| Compound | Case | Functional | Remark | C_Q (e²qQ/h) of ¹⁷O [MHz] | EFG tensor asymmetry |
|---|---|---|---|---|---|
| InGaZnO₄ in the amorphous phase | O atom (bonded to 1 In, 1 Ga and 1 Zn; 3.23 Å from the defect) at interstitial H (charge +1; as a hydroxyl; nearest metals Ga at 2.5 Å, Zn at 2.5 Å, Zn at 2.7 Å, Ga at 2.8 Å and Ga at 3.0 Å) | DFT (r2SCAN) | such values missed their lab check; a learned potential made the glass; includes a lasting rearrangement of the glass | -3.29 | 0.70 |